{"formula": "Li4Mo3S5", "sg": "P-1", "xc": "r²SCAN", "shear modulus [GPa]": 31, "Young's modulus [GPa]": 79}
{"formula": "HgZn2Si3As6", "sg": "I212121", "xc": "r²SCAN", "formation energy [eV/atom]": -0.19}
{"formula": "ScGaAl2O6", "sg": "Pna21", "xc": "r²SCAN", "volume [Å³/atom]": 10.1}
{"formula": "orthorhombic LiCa₂LaSeS₃", "sg": "Pnma", "xc": "r²SCAN", "theoretical least direct gap [eV]": 2.46}
{"formula": "monoclinic Ca₈Ta₁₆O₃₁", "sg": "Pm", "xc": "r²SCAN", "formation energy [eV/atom]": -2.85}
{"formula": "rhombohedral CuZnRhO₃", "sg": "R3m", "case": "(11-20) facet", "xc": "r²SCAN", "surface energy [J/m2]": 1.42}
{"formula": "trigonal SrCuMgGaS₄", "sg": "P3₁", "xc": "r²SCAN", "volume [Å³/atom]": 22.0}
{"formula": "monoclinic Gd₂VO₂Se₂", "sg": "C2/m", "xc": "HSE06", "theoretical band gap [eV]": 2.40}
{"formula": "monoclinic Al₂₄SnGe₄TcO₄₈", "sg": "C2", "xc": "r²SCAN", "theoretical band gap [eV]": 1.74}
{"formula": "tetragonal ordered ZnSn₀.₅Ge₀.₅As₂", "sg": "I-4", "xc": "r²SCAN", "bulk modulus [GPa]": 66}
{"formula": "tetragonal ordered CsI₀.₁Cl₀.₉", "sg": "P4/mmm", "xc": "r2SCAN+rVV10", "formation energy [eV/atom]": -2.28}
{"formula": "orthorhombic In₃GeO₆", "sg": "Cmc2₁", "case": "(130) facet", "xc": "r²SCAN", "surface energy [J/m2]": 0.52}
{"formula": "LaYCu2O2Se2", "sg": "P4mm", "case": "(102) surface", "xc": "r²SCAN", "surface energy [J/m2]": 0.64}
{"formula": "monoclinic Nb₃Ag", "sg": "C2/m", "case": "(001) facet", "xc": "r²SCAN", "work function [eV]": 4.31}
{"formula": "tetragonal CaPdAs", "sg": "I4₁md", "xc": "r2SCAN+rVV10", "bulk modulus [GPa]": 85}
{"formula": "V2W7N10", "sg": "P4/mbm", "xc": "r²SCAN", "volume [Å³/atom]": 10.9}
{"formula": "rhombohedral Ag₃Ti₂S₆", "sg": "R-3", "xc": "r2SCAN+rVV10", "shear modulus [GPa]": 10, "Young's modulus [GPa]": 29}
{"formula": "tetragonal Ba₂CuGaS₄", "sg": "I-4", "xc": "HSE06", "theoretical least direct gap [eV]": 2.53, "theoretical band gap with spin-orbit coupling [eV]": 2.52, "density [g/cm³]": 4.52, "energy above competing phases [meV/atom]": 88}
{"formula": "Sc3Hf7C9", "sg": "R-3m", "case": "dilute O solute", "xc": "r²SCAN", "heat of solution of O on C's site [eV]": -8.30, "heat of solution of O on C's site at saturation [eV]": -1.45, "change of volume by one atom of O on C's site [Å³]": -7.0}
{"formula": "PdGe7V16O48", "sg": "P-1", "xc": "r2SCAN+U", "formation energy [eV/atom]": -2.19}
{"formula": "orthorhombic Ba₇Ca₈SnO₁₆", "sg": "Pmn2₁", "case": "compare: mixture", "xc": "RPBE", "volume in RPBE [Å³ per atom]": 18.86, "formation energy in RPBE [eV per atom]": -2.437}
{"formula": "monoclinic rubidium dichromate", "sg": "C2/c", "case": "start: r²SCAN", "xc": "G₀W₀@r2SCAN", "least direct gap by G0W0 from r2SCAN [eV]": 5.69, "excess of the least direct gap over the band gap by G0W0 from r2SCAN [eV]": 0.00}
{"formula": "UB6O12", "sg": "R-3", "xc": "r2SCAN+rVV10", "shear modulus [GPa]": 24, "Young's modulus [GPa]": 63}
{"formula": "corundum (alumina)", "case": "(0001) facet", "measured": "Al2O3 (R-3c): mean surface energy 1 J/m² (from equilibrium with liquid nickel, sessile drop)", "xc": "r2SCAN+U", "surface energy [J/m2]": 1.88}